Simulation summary

1. W2MoReSe8 (Imm2), +1% biaxial strain in the (010) plane: r²SCAN+D3(BJ) maximum first-shell Se–neighbour separation r_max 2.583 Å, (010) out-of-plane strain -0.601 %
2. beta-Ga2Se3 (Cc), +2% uniaxial strain along [001]: r²SCAN maximum first-shell Se–neighbour separation r_max 2.480 Å, average lateral strain -0.459 %
3. MoSe2 (#11), biaxial ε∥ = -3.6%, (001) plane: r²SCAN+D3(BJ) maximum first-shell Se–neighbour separation r_max 2.595 Å, (001) out-of-plane strain 3.620 %
4. HfSnSe2Te2 (Pm), -3% biaxial strain in the (001) plane: r²SCAN+D3(BJ) maximum first-shell Se–neighbour separation r_max 2.805 Å, (001) out-of-plane strain 2.177 %
5. Zn4TeSSe2 (#8), +1.2% [010] uniaxial strain: r²SCAN maximum first-shell Se–neighbour separation r_max 2.509 Å, average lateral strain -0.341 %
6. PbCd2ZnSe4 (#8), biaxial ε∥ = +0.8%, (010) plane: HSE maximum first-shell Se–neighbour separation r_max 2.859 Å, (010) out-of-plane strain -0.772 %
7. Y7Ni2TeSe (#44), -0.5% [001] uniaxial strain: r²SCAN maximum first-shell Se–neighbour separation r_max 3.177 Å, average lateral strain 0.135 %
8. As2Se3 (#12), -2% [010] uniaxial strain: HSE06+D3 maximum first-shell Se–neighbour separation r_max 2.873 Å, average lateral strain 0.770 %